Calculated properties

crystal, system, functional, remark, Fermi-referenced O 1s XPS binding energy calibrated to a single measured peak [eV]
"Mo(110)-(2×1)-O (θ = 1/2, 3-fold hollow sites)", "surface O atom (bonded to 3 Mo, and to Zr of the adsorbate; 0.1 Å above the adsorbate-free surface's top heavy atom; one of 2 alike) beside intact adsorbed Zr(NMe2)4, coverage 0.89 per nm²", RPBE ΔSCF on r²SCAN+rVV10 geometries, "its lab check passed, but had no case like this; partly dissociated, with a bond stretched by over 18%", 530.71